Within DFT (r2SCAN), RuAl (CsCl prototype) with Ru replaced by Ti at the Σ5 [001](310) STGB (number of solute atoms per unit GB area = 1.18 nm⁻²) (remark: not checked against measurements) is found to have a segregation energy at the most favorable site relative to the corresponding bulk RuAl site, negative if segregating of -1.50 eV.
A full inhibitor layer of pentanenitrile (bound by BuCN → C5H8N* + ½ H2) on pristine Cu(111) (1.48 nm² surface unit cell, packing density 6.1 molecules/nm²) was studied in RPBE//r2SCAN+rVV10 (remark: r2SCAN+rVV10 missed its lab check on layers' densities and losses; the full layer is unfavourable at 200 °C and 100 Pa; this layer may not form), where its average reaction energy per molecule equals 1.50 eV and its reaction energy of putting back the most weakly held molecule equals 2.20 eV.
Within HSE06 (relaxed in HSE06), O vacancy in amorphous In–Ga–Zn–O with a cation ratio In:Ga:Zn of 10:1:1 (177-atom cell, configuration 7, Fermi energy at the conduction band edge, ½O<sub>2</sub> reference) (remark: a learned potential made the glass; not checked against measurements; the highest saddle's energy is only estimated; corrected for the glass's own relaxation) is found to have a formation energy of the most stable site plus percolation barrier for migration, charge +2 of 2.56 eV.
Ge on Si's site next to interstitial O in alpha-quartz SiO2 in P3221 (charge 0, C1 symmetry, local vibrational mode: the only one, an asymmetric O-O-Si stretch, in a phonon gap) was studied in DFT (r2SCAN) (remark: its lab check passed, but had no case like this), where its vibrational frequency in the harmonic approximation equals 975 cm⁻¹, its harmonic frequency ω with the defect oxygen atom labeled as ¹⁸O instead of ¹⁶O equals 948 cm⁻¹ and its harmonic LVM frequency (¹⁸O instead of ¹⁶O on one atom 1.48 Å away from the defect oxygen) equals 958 cm⁻¹.